First-principles data

Task: estimate the r2SCAN result for TaPdPt$_4$ (C2/m, #12).
Answer: field gradient's asymmetry (Pd) 0.06

Task: estimate the r2SCAN + SOC result for Eu$_2$H$_2$IBr (P4mm, #99).
Answer: orbital moments (spins along c, I) 0.004 μB and orbital moments (spins along a, I) 0.004 μB

Q: What does r2SCAN give for Lu$_2$Co$_7$ (R$\bar{3}$m, #166)?
A: The states at the Fermi level per eV per atom of its element (Lu 5d) is 0.40, the states at the Fermi level per eV per atom of its element (Lu 4f) is 0.005 and the states at the Fermi level per eV per atom of its element (Co 3d) is 0.76.

Q: What does HSE06 + SOC give for holes in Li$_2$B$_6$O$_9$F$_2$ (Cc, #9) (remark: The holes are so heavy that they may hop rather than move in bands, which the calculation assumes)?
A: The highest power factor over relaxation time (300 K) is 7.5 ×10¹⁰ W/(m K² s), the highest power factor over relaxation time (600 K) is 7.6 ×10¹⁰ W/(m K² s) and the highest power factor over relaxation time (900 K) is 7.0 ×10¹⁰ W/(m K² s).